Simulation summary

| compound | symmetry | functional | result |
|---|---|---|---|
| GaPCl | R-3m | r2SCAN+SOC | r²SCAN bandgap including SOC 1.22 eV |
| YSc2Mg3 | P4/mmm | r2SCAN meta-GGA | average net Bader charge per Y atom 1.00 e; average net Bader charge per Sc atom 0.89 e; average net Bader charge per Mg atom -0.92 e |
| C16H13BrO2S | P-1 | r2SCAN+rVV10 | calculated minimum direct energy gap 2.76 eV |
| PdSc3O6 | R-3 | r2SCAN meta-GGA | mean atomic volume 11.9 Å³/atom |
| Na3LiCrSbO6 | C2 | r2SCAN+U | n-type DOS effective mass 0.54 m_e; effective DOS Nc (T = 300 K) 9.9e+18 per cm³; separation between the lowest conduction band and the next one of the same spin 0.59 eV; effective mass of holes 9.2 m_e; hole DOS effective mass 12 m_e; 300 K effective density of valence-band states NV 1e+21 per cm³ |
| Cs4BiPa3O12 | Im-3m | r2SCAN meta-GGA | electron band mass 0.59 m_e |
| LaCoGe3 | I4mm | r2SCAN meta-GGA | dNN(Co–Ge) 2.29 Å; dNN(La–Ge) 3.14 Å |
| C12H8N2O6S | Pmn21 | r2SCAN+rVV10 | N-site Vzz -2.43 ×10²¹ V/m²; quadrupole asymmetry parameter for nitrogen 0.05; unsigned quadrupole coupling constant (QCC) of N 1.20 MHz; highest zero-field quadrupole resonance frequency of the N nuclei 0.916 MHz; S-site Vzz 0.87 ×10²¹ V/m²; quadrupole asymmetry parameter for sulfur 0.31 |
| C12H17NO3 | P-1 | r2SCAN+rVV10 | calculated minimum direct energy gap 4.06 eV |
| Eu2PdH4 | Pnma | r2SCAN meta-GGA | 44 component of the elastic stiffness tensor in Voigt notation 27.7 GPa; 55 component of the elastic stiffness tensor in Voigt notation 21.5 GPa; 66 component of the elastic stiffness tensor in Voigt notation 29.4 GPa |
| Y2CoPd | P4/mmm | r2SCAN meta-GGA | ωp 4.89 eV; root-mean-square Fermi velocity 6.45 ×10⁵ m/s; ρ0 × λ 13.7 ×10⁻¹⁶ Ω m²; ωp,min 4.61 eV; ωp,max 5.03 eV; product of bulk resistivity and mean free path (ρ0λ) along the optimal axis 12.7 ×10⁻¹⁶ Ω m² |
| Cs3MoS4 | Pnma | r2SCAN+rVV10 | ΔE_hull 0.0 meV per atom; cohesive energy 3.83 eV/atom; mass density 3.75 g/cm3 |
| Ag2Au6Sn | C2/m | r2SCAN meta-GGA | dNN(Ag–Au) 2.85 Å; NN Au–Au separation 2.88 Å; dNN(Au–Sn) 2.92 Å |
| Ho5Tl3 | P6_3/mcm | r2SCAN meta-GGA | interband contribution to ε2 at 3 eV 8.2; interband contribution to ε2 at 5 eV 10 |
| Sc2HfPd3Ge3 | Amm2 | r2SCAN meta-GGA | Sc 3d partial density of states at the Fermi level per eV per Sc atom 0.67; Hf 5d partial density of states at the Fermi level per eV per Hf atom 1.02; Pd 4d partial density of states at the Fermi level per eV per Pd atom 0.42; Ge 4s partial density of states at the Fermi level per eV per Ge atom 0.020; Ge 4p partial density of states at the Fermi level per eV per Ge atom 0.43 |
| Ca2Cu15Ga2 | R-3m | r2SCAN meta-GGA | interband contribution to ε2 at 3 eV 7.6; interband contribution to ε2 at 5 eV 4.8 |
| Sn2Sb2Te5 | P-3m1 | r2SCAN+rVV10 | Sn-site Vzz -4.66 ×10²¹ V/m²; quadrupole asymmetry parameter for tin 0.00; Sb-site Vzz 1.27 ×10²¹ V/m²; quadrupole asymmetry parameter for antimony 0.00; unsigned quadrupole coupling constant (QCC) of Sb 16.7 MHz; highest zero-field quadrupole resonance frequency of the Sb nuclei 5.00 MHz |
| Hf6CoSi2 | P-62m | r2SCAN meta-GGA | ωp 3.71 eV; root-mean-square Fermi velocity 3.39 ×10⁵ m/s; ρ0 × λ 12.7 ×10⁻¹⁶ Ω m²; ωp,min 2.45 eV; ωp,max 5.41 eV; product of bulk resistivity and mean free path (ρ0λ) along the optimal axis 6.13 ×10⁻¹⁶ Ω m² |
| LaAgZn2Al | Imm2 | r2SCAN meta-GGA | La-site Vzz 5.85 ×10²¹ V/m²; quadrupole asymmetry parameter for lanthanum 0.31; unsigned quadrupole coupling constant (QCC) of La 29.1 MHz; highest zero-field quadrupole resonance frequency of the La nuclei 6.18 MHz; Ag-site Vzz -1.38 ×10²¹ V/m²; quadrupole asymmetry parameter for silver 0.27 |
| InGa7Sn2 | Cmmm | r2SCAN meta-GGA | calculated energy gap 0.00 eV |
| V | Fd-3m | r2SCAN meta-GGA | interband contribution to ε2 at 0.5 eV 45; interband contribution to ε2 at 0.75 eV 43; interband contribution to ε2 at 1 eV 44; interband contribution to ε2 at 1.25 eV 49; interband contribution to ε2 at 1.5 eV 51; interband contribution to ε2 at 2 eV 48 |
| Ba2Au5Al5 | Amm2 | r2SCAN meta-GGA | density of states at the Fermi level with spin-orbit coupling 0.31 per eV per atom |
| BaYGa | P4/nmm | r2SCAN meta-GGA | reflectivity for light of wavelength 450 nm 51 %; reflectivity for light of wavelength 550 nm 51 %; reflectivity for light of wavelength 633 nm 50 %; reflectivity for light of wavelength 650 nm 48 % |
| Nb2ZnC | P63/mmc | r2SCAN meta-GGA | absorption cross section per unit volume of a small sphere in water from 400 to 700 nm 12 μm²/μm³; absorption cross section per unit volume of a small sphere in water from 700 to 1350 nm 4.6 μm²/μm³ |